Computed values

| Compound | System | Method | Shortest Mn–O(phosphoryl) bond length [Å] | Longest Mn–O(phosphoryl) distance [Å] | Mn–O(H2O) bond length [Å] |
|---|---|---|---|---|---|
| aqueous species Mn(C2H7O7P2)(H2O)4⁺ | octahedral, sextet, ligand bound by 2 phosphoryl O, protonated at alcohol O and phosphoryl O ×3; ligand, in any protonation state: 1-hydroxyethane-1,1-diphosphonate | B3LYP-D4/C-PCM with no outer waters | 2.140 | 2.198 | 2.224 |